Calculated properties

| Formula | Symmetry | System | Theory | Result |
|---|---|---|---|---|
| Mg3Hf2 | R-3m | (11-20) surface, 6.3 Å film | PBEsol | computed VBM–CBM gap 0.00 eV |
| Ti6PtTe2 | P-62m, hexagonal | - | PBEsol | density of states within about 0.4 eV of the Fermi energy 0.867 states/eV per atom |